Within r2SCAN, monoclinic Ga5Cu2Sc5 (#12) is found to have a crystallographic density Dx of 5.45 g/cm^3.
orthorhombic Zn3RhBa (#74) was studied in r2SCAN, where its crystallographic density Dx equals 6.49 g/cm^3.
Within r2SCAN, cubic SnZrPd2 (#225) (remark: elastically unstable) is found to have a crystallographic density Dx of 9.80 g/cm^3.
tetragonal MnMoV4 (#123) was studied in r2SCAN, where its crystallographic density Dx equals 7.32 g/cm^3.
Within r2SCAN, tetragonal Ag2PtNi (#99) is found to have a crystallographic density Dx of 12.9 g/cm^3.
Within r2SCAN, hexagonal Ag (silver) (#191) is found to have a crystallographic density Dx of 10.1 g/cm^3. Experiment gives Ag (Fm-3m) a density of 10.5 g/cm³ (pure).
CaWO4 (Cmc21) was studied in r2SCAN, where its crystallographic density Dx equals 6.20 g/cm^3. Experimentally, CaWO4 (scheelite, I41/a) has a density of 6.1 g/cm³ (specific gravity).
C14H10CdO6 (P2/c) was studied in r2SCAN+rVV10, where its crystallographic density Dx equals 2.08 g/cm^3.
tetragonal Ca2SiO3Cl2 (#87) was studied in r2SCAN, where its crystallographic density Dx equals 2.82 g/cm^3.
monoclinic RuAgO4F (#12) was studied in r2SCAN, where its crystallographic density Dx equals 4.11 g/cm^3.
orthorhombic SrBa5 (#65) was studied in r2SCAN, where its crystallographic density Dx equals 3.31 g/cm^3.
Within r2SCAN, tetragonal Al3AuCe (#107) is found to have a crystallographic density Dx of 6.82 g/cm^3.
tetragonal AlGa5 (#140) was studied in r2SCAN (remark: elastically unstable), where its crystallographic density Dx equals 5.68 g/cm^3.
tetragonal V4Rb2O9 (#84) was studied in r2SCAN+U, where its crystallographic density Dx equals 3.61 g/cm^3.
hexagonal In3FeY3Ge2 (#189) was studied in r2SCAN, where its crystallographic density Dx equals 6.83 g/cm^3.
hexagonal Pb3NiPr5 (#193) was studied in r2SCAN, where its crystallographic density Dx equals 8.31 g/cm^3.
BaRuSi (Cmcm) was studied in r2SCAN+rVV10 (remark: elastically unstable), where its crystallographic density Dx equals 5.09 g/cm^3.
orthorhombic Ga2PdSrGe (#44) was studied in r2SCAN, where its crystallographic density Dx equals 6.73 g/cm^3.
monoclinic CrN6H18I7 (#12) was studied in r2SCAN+U+rVV10, where its crystallographic density Dx equals 3.48 g/cm^3.
Within r2SCAN, monoclinic NaSbS2 (sodium antimony disulfide) (#12) is found to have a crystallographic density Dx of 3.68 g/cm^3. In the lab, NaSbS2 (β, NaCl type, high-temperature modification, Fm-3m) shows a density of 3.6 g/cm³ (X-ray density).
Within r2SCAN, triclinic In3La5S (#2) is found to have a crystallographic density Dx of 6.32 g/cm^3.
monoclinic Nb8FeMn3O24 (#3) was studied in r2SCAN+U, where its crystallographic density Dx equals 5.30 g/cm^3.
Within r2SCAN, tetragonal Sc4BC4 (#123) is found to have a crystallographic density Dx of 3.55 g/cm^3.
orthorhombic BiLaF6 (#38) was studied in r2SCAN, where its crystallographic density Dx equals 6.90 g/cm^3.
Within r2SCAN, monoclinic GaBiO3 (#8) (remark: elastically unstable) is found to have a crystallographic density Dx of 8.33 g/cm^3.
Hf3Ni (Pm-3n) was studied in r2SCAN (remark: elastically unstable), where its crystallographic density Dx equals 13.1 g/cm^3.
hexagonal Tb5Ge3C (#193) was studied in r2SCAN, where its crystallographic density Dx equals 8.31 g/cm^3.
tetragonal AlAg3Ba2Ge4 (#115) was studied in r2SCAN, where its crystallographic density Dx equals 6.64 g/cm^3.
orthorhombic Ga5Pd2Mg (#71) was studied in r2SCAN (remark: elastically unstable), where its crystallographic density Dx equals 7.19 g/cm^3.
tetragonal Al2GaZnLa (#119) was studied in r2SCAN, where its crystallographic density Dx equals 5.33 g/cm^3.
orthorhombic IrV2Ti (#40) was studied in r2SCAN, where its crystallographic density Dx equals 10.1 g/cm^3.
hexagonal PdCeAs (#194) was studied in r2SCAN, where its crystallographic density Dx equals 8.17 g/cm^3.